Within r²SCAN+rVV10, Mn$_{3}$GeS$_{7}$ [P1] is found to have a formation energy of -0.64 eV atom⁻¹. the yttrium gold silicide YAuSi [P$\bar{6}$m2] was studied in DFT (r2SCAN), where its mean Y Bader volume equals 15.5 Å3, its mean Au Bader volume equals 27.7 Å3 and its mean Si Bader volume equals 19.2 Å3. Within DFT (r2SCAN), calcium fluorotitanate [R$\bar{3}$] is found to have a m$_{n}$* parallel to the (001) plane of 11 m_e and a conduction-band effective mass along c of 9.5 m_e. Within r²SCAN shifted to the HSE06 gap, WBaO$_{2}$F$_{4}$ [P2/c] is found to have an energy at which direct absorption first reaches 1 per micrometre of 6.05 eV, a computed absorption onset relative to the band gap of 0.18 eV, an energy at which direct absorption first reaches 10 per micrometre of 6.88 eV, a direct contribution to the absorption coefficient at 589 nm of 0.00 per μm and an ideal solar conversion efficiency of a 0.5 micron thick PV cell without phonon-assisted absorption of 0.0 %. Within r²SCAN+U, the zirconium tungsten oxide ZrWO$_{4}$ [I4$_{1}$/amd] is found to have an electron effective mass of 1.30 m_e. Au$_{2}$NiAl intermetallic [P4mm] was studied in DFT (r2SCAN), where its plasma energy ħω_p equals 6.53 eV, its rms band velocity at the Fermi level equals 8.40 ×10⁵ m/s, its resistivity–mean free path product (ρλ) equals 9.88 ×10⁻¹⁶ Ω m², its min. plasma freq. equals 6.47 eV, its highest plasma frequency ω$_{p}$ in any direction equals 6.56 eV and its electrical resistivity times electron mean free path (ρ·λ) for transport along the best axis equals 9.56 ×10⁻¹⁶ Ω m². Within DFT (r2SCAN), the 99Ru Mössbauer spectrum of molybdenum ruthenium phosphide MoRuP$_{2}$ [P6$_{3}$/mmc] is found to have a Ru isomer shift relative to Ru metal of -0.52 mm/s, a Ru Mössbauer quadrupole coupling constant e²qQ of 0.11 mm/s, a zz component of the Ru electric-field-gradient tensor in its principal axis system of 1.45 ×10²¹ V/m² and a Ru quadrupolar asymmetry parameter η$_{Q}$ of 0.00. Within DFT (r2SCAN), Zn$_{2}$YGdAs$_{2}$O$_{2}$ [P4mm] is found to have a hole eff. mass (ab plane) of 0.29 m_e and a m*$_{h}$,∥c of 1.9 m_e. Within DFT (r2SCAN), LaCoSn$_{3}$ intermetallic [I4mm] is found to have a volume-normalised absorption cross-section of a small spherical particle in water over 400–700 nm of 13 μm²/μm³ and a volume-normalised absorption cross-section of a small spherical particle in water over 700–1350 nm of 4.0 μm²/μm³. Within DFT (r2SCAN), VCrB4 [P6/mmm] is found to have a plasma energy ħω_p of 3.51 eV, an rms band velocity at the Fermi level of 3.39 ×10⁵ m/s, a resistivity–mean free path product (ρλ) of 15.0 ×10⁻¹⁶ Ω m², a min. plasma freq. of 3.15 eV, a highest plasma frequency ω$_{p}$ in any direction of 3.68 eV and an electrical resistivity times electron mean free path (ρ·λ) for transport along the best axis of 13.8 ×10⁻¹⁶ Ω m². Within r²SCAN+rVV10, C$_{24}$H$_{26}$Cl$_{2}$CoN$_{4}$O$_{16}$ [P$\bar{1}$] is found to have a m$_{h}$* (∥ b) of 1.7 m_e. TlCdVBr6 [C2] was studied in r²SCAN+U+rVV10, where its conduction-band density-of-states effective mass equals 4.7 m_e, its N$_{c}$ at room temperature equals 2.5e+20 cm⁻³, its energy distance to the next-lowest conduction band with the same spin orientation equals 1.15 eV, its effective mass of a hole (m*$_{h}$) equals 2.1 m_e, its m*$_{DOS}$,h equals 3.5 m_e and its N$_{V}$ (300 K) equals 1.6e+20 cm⁻³. CuZrGeAs [P4/nmm] was studied in DFT (r2SCAN), where its L* (CIELAB colour) equals 76, its a* equals -3, its color parameter b* equals 2 and its chroma C* equals 4. BaSrRhGa [R3m] was studied in r²SCAN+rVV10, where its Ba 5p PDOS per atom integrated over occupied states equals 6.0, its band center ε_5p − E$_{F}$ of occupied Ba states equals -14.16 eV, its Rh 4d PDOS per atom integrated over occupied states equals 8.7, its band center ε_4d − E$_{F}$ of occupied Rh states equals -2.29 eV, its Ga 4s PDOS per atom integrated over occupied states equals 1.5 and its band center ε_4s − E$_{F}$ of occupied Ga states equals -6.55 eV. Sc13Os3Br16 [Pnnm] was studied in r²SCAN+rVV10, where its nearest-neighbour Sc–Os distance equals 2.63 Å and its nearest-neighbour Sc–Br distance equals 2.67 Å. Within DFT (r2SCAN), Gd2CoGa8 [P4/mmm] is found to have a largest magnetic moment from the spin density integrated over an atomic sphere of 7.10 μ_B.